## HoNi4P2 in P4_2/mnm
r2SCAN results
mean Bader effective charge Q<sub>B</sub> of Ho: 1.65 e
mean Bader effective charge Q<sub>B</sub> of Ni: 0.00 e
mean Bader effective charge Q<sub>B</sub> of P: -0.81 e

## Rb2Si4O9 in P63/m
r2SCAN results
mean Bader effective charge Q<sub>B</sub> of Rb: 0.88 e
mean Bader effective charge Q<sub>B</sub> of Si: 3.34 e
mean Bader effective charge Q<sub>B</sub> of O: -1.68 e

## orthorhombic BaPtBiAs in Cmcm
r2SCAN+rVV10 results
reflectivity (450 nm): 38 %
reflectivity (550 nm): 42 %
reflectivity (633 nm): 47 %
reflectivity (650 nm): 48 %

## tetragonal LaCoBN in P4/nmm
r2SCAN results
Re ε<sub>r</sub> at 633 nm wavelength: 5.6
imaginary part of the dielectric constant at a wavelength of 633 nm: 15

## trigonal TlNiOs<sub>2</sub>O<sub>8</sub> in P-3
r2SCAN+U results
Ni-projected spin moment magnitude from a calculation with spin-orbit coupling: 1.58 μ_B
Os-projected spin moment magnitude from a calculation with spin-orbit coupling: 0.45 μ_B
total spin moment M<sub>spin</sub> with spin–orbit coupling (SOC): 0.93 μB per formula unit

## tetragonal YbFeRhGe<sub>2</sub> in I-4m2
r2SCAN results
density of electronic states at ε<sub>F</sub>: 0.56 per eV per atom

## hexagonal KPbAs in P6<sub>3</sub>mc
r2SCAN+rVV10 results
pressure coefficient of the band gap dE_g/dP: 39.1 meV/GPa
calculated band-gap deformation potential dE_g/d ln V: -1.00 eV
calculated hydrostatic deformation potential of the lowest direct gap (dE/d ln V): -0.68 eV
bulk modulus: 25.4 GPa

## rhombohedral Cu<sub>2</sub>Mn<sub>3</sub>TiS<sub>8</sub> in R-3m
r2SCAN results
average volume per atom: 17.5 Å^3/atom

## tetragonal Zn<sub>2</sub>GaSn in I-42d
r2SCAN results
reflectivity (450 nm): 72 %
reflectivity (550 nm): 73 %
reflectivity (633 nm): 70 %
reflectivity (650 nm): 68 %

## tetragonal Ba<sub>3</sub>Sc<sub>2</sub>O<sub>5</sub>Br<sub>2</sub> in I4/mmm
r2SCAN+rVV10 results
in-plane electron effective mass m*<sub>ab</sub>: 0.51 m_0
m<sub>e</sub>* along c: 2.2 m_0

## rhombohedral Y<sub>8</sub>GeTe<sub>4</sub>Se<sub>3</sub> in R-3m
r2SCAN+rVV10 results
V<sub>zz</sub>(Ge): 0.16 ×10²¹ V/m²
Ge quadrupolar asymmetry parameter η<sub>Q</sub>: 0.00
unsigned quadrupole coupling constant (QCC) of Ge: 0.744 MHz
highest zero-field quadrupole resonance frequency of the Ge nuclei: 0.124 MHz
V<sub>zz</sub>(Se): 1.27 ×10²¹ V/m²
Se quadrupolar asymmetry parameter η<sub>Q</sub>: 0.45

## hexagonal Sc<sub>2</sub>Co<sub>3</sub>Ga in P6<sub>3</sub>/mmc
r2SCAN results
calculated band gap: 0.00 eV

## Cl6K5Rb in C2/m
HSE06 results
calculated minimum direct band gap: 6.54 eV
calculated fundamental gap including spin–orbit effects: 6.50 eV

## tetragonal La<sub>2</sub>Ir<sub>3</sub>PdGe<sub>4</sub> in P-4m2
r2SCAN results
volume-normalised absorption cross-section of a small spherical particle in water over 400–700 nm: 21 μm²/μm³
volume-normalised absorption cross-section of a small spherical particle in water over 700–1350 nm: 5.5 μm²/μm³

## orthorhombic Ti<sub>2</sub>Zn in Cmcm
r2SCAN results
interband ε<sub>2</sub> at 3 eV: 12
interband ε<sub>2</sub> at 5 eV: 5.5

## Ca<sub>3</sub>Mn<sub>2</sub>Ge<sub>3</sub>O<sub>12</sub> garnet in I4<sub>1</sub>/a
r2SCAN+U results
net spin moment: 0.00 μB per atom